Q: What does PET-OMat-S (machine-learned potential) give for Na2AcYTeS3 [Pm]?
A: The E_f is -1.70 eV atom⁻¹.

Q: What does DFT-PBEsol give for Al4P3As [Amm2]?
A: The E_f is -0.54 eV atom⁻¹.

Task: estimate the DFT (LDA) result for ScZnGaIn intermetallic [Pmmm].
Answer: E_f -0.46 eV atom⁻¹

Q: What does AM05 give for CaLa2Ir intermetallic [R3m]?
A: The E_f is -0.36 eV atom⁻¹.

Q: What does PET-OMat-S (machine-learned potential) give for InAl5As6 (indium aluminum arsenide) [P3m1]?
A: The E_f is -0.42 eV atom⁻¹.

Q: What does PET-OMat-S (machine-learned potential) give for Cd3PbSe4 [Pm-3m]?
A: The E_f is -0.47 eV atom⁻¹.

Q: What does DFT-HSE06 give for SrLaFe2O6 (strontium lanthanum iron oxide) [Fm-3m]?
A: The E_f is -2.36 eV atom⁻¹.

Q: What does AM05 give for NbV2RuN4 (niobium vanadium ruthenium nitride) [P3m1] (remark: doubtful: it includes the strain energy of another functional's geometry)?
A: The E_f is -0.73 eV atom⁻¹.

Task: estimate the DFT-PBEsol result for Ru2CuAl intermetallic [Fm-3m].
Answer: E_f -0.06 eV atom⁻¹

Q: What does DFT (LDA) give for ScZrV2Sb2 [I4mm]?
A: The E_f is -0.54 eV atom⁻¹.

Q: What does optB88-vdW give for Sr3In2As4 (strontium indium arsenide) [C2/m] (remark: doubtful: it includes the strain energy of another functional's geometry)?
A: The E_f is -0.85 eV atom⁻¹.

Q: What does DFT-r2SCAN give for Ca2RhNiGe2 (calcium rhodium nickel germanide) [P-4m2]?
A: The E_f is -0.65 eV atom⁻¹.

Q: What does DFT (LDA) give for Pb2Sn2CdTe5 (lead tin cadmium telluride) [P3m1] (remark: doubtful: it includes the strain energy of another functional's geometry)?
A: The E_f is -0.28 eV atom⁻¹.

Q: What does rSCAN give for ScSbS [P4/nmm]?
A: The E_f is -1.38 eV atom⁻¹.

Q: What does DFT-HSE06 give for Mg2Zn2Se3Te [R3m]?
A: The E_f is -1.06 eV atom⁻¹.

Q: What does SevenNet-0 (machine-learned potential) give for cubic YOH [F-43m]?
A: The E_f is -2.28 eV atom⁻¹.